SnO2 (Pnma) / DFT (r2SCAN) / hole mass (along b): 7.2 m_e / hole mass (along a): 7.3 m_e / hole mass (along c): 22 m_e
Sr2Pt4GaSn3 (P-4m2), 119Sn Mössbauer spectrum / DFT (r2SCAN) / mean isomer shift against CaSnO3 or SnO2: 1.67 mm/s